First-principles data

Task: estimate the the learned potential PET-MAD, at its own relaxed structure and not DFT's result for BiAl3Te6 (R3).
Answer: volume after relaxation with a machine learning potential 36.27 Å3/atom, MLIP formation energy (MLIP-relaxed structures) -0.390 eV per atom and machine-learned force field energy above the hull of competing phases at MLFF-optimised geometries 116 meV/atom